{"compound": "Ti3Ru2Au", "space_group": "P4/mmm", "method": "PBEsol", "average DOS within approximately ±0.4 eV of the Fermi level [states/eV per atom]": 0.748}